r²SCAN on HSE06 geometries run on MgO (space group Fm-3m), Os on Mg's site, charge -1, spin 1/2, about D4h symmetry, nucleus: Mg with 6 O at 1.90 to 2.13 Å, 4.33 Å from the atom with the most spin, mean of 2 alike finished: magnesium-25 quadrupole coupling constant eQV_zz/h = -13.0 MHz, net spin within the atom's Voronoi cell = 0.011 electrons
HSE06 run on HfO2 (hafnium dioxide) (space group #29), Mg–Mg defect pair (Mg_Hf–Mg_Hf), charge -1, spin 1/2, about C1 symmetry, nucleus: Mg with 7 O at 1.95 to 2.35 Å, part of the defect, 2.06 Å from the atom with the most spin (remark: this charge is never the stable one; the electron may be partly the host's own; the sign means little, as η is near 1) finished: magnesium-25 quadrupole coupling constant eQV_zz/h = 5.87 MHz, EFG asymmetry parameter η = 0.99
PBEsol on HSE06 geometries run on cubic diamond (carbon), Mg–H defect pair (Mg_C–H_i), charge 0, spin 1/2, about Cs symmetry, nucleus: Mg with 1 H at 1.56 Å and 10 C at 1.80 to 2.49 Å, part of the defect, 1.8 Å from the atom with the most spin (remark: the sign means little, as η is near 1) finished: magnesium-25 quadrupole coupling constant eQV_zz/h = -27.9 MHz
PBEsol on HSE06 geometries run on 4H-carborundum, Be–Mg defect pair (Be_Si–Mg_Si), 4H polytype, charge -1, spin 1/2, on the hexagonal site of Si and the hexagonal site of Si, about C1 symmetry, nucleus: Mg with 4 C at 2.06 to 2.19 Å, part of the defect, 2.17 Å from the atom with the most spin (remark: may be spin-contaminated) finished: magnesium-25 quadrupole coupling constant eQV_zz/h = -12.2 MHz, net spin within the atom's Voronoi cell = 0.044 electrons